- stishovite (SiO2) (space group P42/mnm, #136): r2SCAN bulk modulus 310 GPa [measured: bulk modulus = 306 GPa (stishovite, 300 K)]